When the Be_Hf defect in baddeleyite-type HfO₂ is calculated with hybrid DFT (HSE06) (remark: this charge state isn't settled), the closest beryllium–oxygen distance, charge state +2 is 1.66 angstrom, the Be dopant offset from the lattice site at q = +2 is 0.83 angstrom, the closest beryllium–oxygen distance, charge state +1 is 1.58 angstrom, the Be dopant offset from the lattice site at q = +1 is 1.00 angstrom, the closest beryllium–oxygen distance, charge state -2 is 1.54 angstrom and the Be dopant offset from the lattice site at q = -2 is 1.04 angstrom.
We ran CCSD(T)//ωB97X-D3(BJ) on the gas-phase dissociative ionization e⁻ + BH2Et → BH2⁺ + C2H5 + 2 e⁻ (remark: not checked against measurements) and found that its Eth (thermochemical, 0 K) is 12.54 eV.
We ran r2SCAN (VASP) on Sc_Al at the ISF on the (111) plane in AlSb (space group F4̄3m, #216) (q = 0) (remark: not checked against measurements) and found that its ΔE_seg (site adjacent to the fault plane, nearest position, negative = segregation favored) is -0.075 eV and its change in the fault energy per 1% of sites (of the Al sites, estimated for a dilute random solution) is -1.1 mJ/m².
When the aqueous oxidation of the Si-C bond of Si(OH)3-CH3 (a cluster model of a low-k organosilicate) by peracetic acid (with 3 more explicit water molecules and 1 mol dm⁻³ etchant, oxidation in more than one step, not the most favourable route found) is calculated with ωB97M-V/C-PCM//B3LYP-D4 (remark: this method missed its lab check; a structure keeps a stray imaginary mode; probably too high, as this functional overestimates saddles with a long O-O bond), the effective activation Gibbs energy at 25 °C (maximum rise above the lowest preceding minimum, reactants included) is 169.1 kJ mol⁻¹.
When the Liᵢ defect in cubic diamond (C) is calculated with DFT (r2SCAN) (remark: a lower state may be missing), the unpaired-electron count n_unp at a net charge of +1 is 0.0, the unpaired-electron count n_unp at a net charge of 0 is 1 and the Li local moment for q = 0 (PAW sphere) is 0.01 μ_B.
When the gas-phase reaction GaH2(SiMe3) → GaH + SiHMe3 is calculated with ωB97M-V//PBE0-D3(BJ) (remark: not checked against measurements), the enthalpy of activation, ΔH‡, at T = 298 K for one step is 135.6 kJ mol⁻¹, the Gibbs activation energy of the one-step reaction at 298 K and 1 bar is 141 kJ mol⁻¹, the Gibbs activation energy of the one-step reaction at 500 K and 1 bar is 145 kJ mol⁻¹ and the Gibbs activation energy of the one-step reaction at 700 K and 1 bar is 149 kJ mol⁻¹.
We ran LC-ωPBE-D3(BJ)/SMD//B3LYP-D4 on the aqueous oxidation of the Si-Si bond of Si(SiH3)(OH)2-SiH3 (a cluster model of silicon) by peracetic acid with HF (multi-step oxidation pathway, 3 extra explicit waters, 1 mol L⁻¹ pre-associated etchant) (remark: this method missed its lab check) and found that its ΔG(separated reactants → reactant complex) at 25 °C is 12.9 kJ mol⁻¹, its first transition-state free energy with respect to infinitely separated reactants (silicon–oxygen bond formation and hydrogen transfer, 25 °C) is 67.4 kJ mol⁻¹, its ΔGIM relative to the sum of the isolated reactants (adduct intermediate, T = 25 °C) is 64.4 kJ mol⁻¹, its G_rel of TS2 (Si–O formation, Si–Si and O–O scission, 3 × H transfer, 25 °C, zero at isolated reactants) is 92.0 kJ mol⁻¹ and its Gibbs free energy of the product complex relative to the separated reactants at 25 °C is -529.2 kJ mol⁻¹.
We ran transition-state theory on r2SCAN+rVV10 on dicarbonyl(cyclopentadienyl)(ethyl)ruthenium adsorbed on a full inhibitor layer of butanethiol (bound by BuSH → C4H9S* + ½ H2; 5.7 per nm²), less one molecule per cell, on clean Ru(0001) surface (lateral cell area 1.57 nm², under 10 Pa of gas) (remark: not checked against measurements; with estimated vibrations) and found that its log10 of the equilibrium fractional coverage by the intact molecule at 250 °C, ignoring reactions is -9.1.
We ran B2GP-PLYP-D3(BJ)//ωB97X-D3(BJ) on the gas-phase dissociative electron attachment e⁻ + AlMe(OMe) → AlMe + OCH3⁻ (remark: not checked against measurements) and found that its Eth (thermochemical, 0 K) is 1.93 eV.
We ran DFT (r2SCAN) on the Hᵢ-Ga_Si associate in Si-I (charge 0, Cs symmetry, local vibrational mode: the 2nd highest of 2) (remark: less sure, as it changed much in a smaller cell) and found that its harmonic vibrational frequency is 528 cm-1.
When interstitial Al in zinc-blende GeSi (space group F-43m) (ordered model, charge +1, no free-carrier scattering, 1e20 defects/cm³) is calculated with r2SCAN + T-matrix and Boltzmann transport (remark: this method missed its lab check on dopants that give free carriers; the real, disordered material conducts heat much less well), the phonon thermal conductivity at room temperature including only the defect's force-constant perturbation and not its mass is 80.5 W m-1 K-1.
We ran rev-vdW-DF2 on the reaction N2* → 2 N* on Sc/Si-terminated ScSi(010) (axes c < a < b) (remark: this method missed its lab check; an earlier saddle may be higher; no saddle was found on the path) and found that its energy barrier of the proposed pathway from the adsorbed reactant is 0.16 eV and its maximum energy along the proposed reaction path, relative to the gas-phase reactant is -0.60 eV.
When adsorbed Co(CO)₃(NO) on bare W(110) (undissociated, 0.88 molecules/nm²) is calculated with r2SCAN+rVV10, the deformation energy of the substrate is 0.59 eV, the deformation energy of the adsorbate is 5.51 eV, the ΔE_int of the deformed adsorbate and slab is -12.24 eV and the change in nonlocal dispersion energy on adsorption is -0.81 eV.
When an O atom (bonded to 2 In and 1 Ga; 3.64 Å from the defect) at interstitial H (charge -1; as H on metal; nearest metals Ga at 1.5 Å, Zn at 1.7 Å, Ga at 2.9 Å, Ga at 3.3 Å and Ga at 3.4 Å) in amorphous 1:4:1 indium-gallium-zinc oxide is calculated with DFT (r2SCAN) (remark: such values missed their lab check; a learned potential made the glass; usually not the lowest form at this charge), the ¹⁷O quadrupolar coupling constant C_Q is 4.74 MHz and the electric field gradient asymmetry parameter is 0.73.
When the step along [1-10] on the (110) surface of Mo (space group Im-3m) (unreconstructed, one layer high, from the vicinal (3 3 -2) surface with terraces 4.7 Å wide) is calculated with RPBE on rescaled PBEsol geometries (remark: the same calculation in r2SCAN+rVV10 missed its lab check), the formation energy per step-edge period is 641 meV and the E_step per unit length is 142.7 meV/Å.
When gaseous Fe(CO)3(NMe3) (name: tricarbonyl(trimethylamine)iron) is calculated with ωB97M-V//ωB97X-D3(BJ) (remark: spin-contaminated), the change in anion energy upon geometry optimization from the neutral structure is -0.42 eV.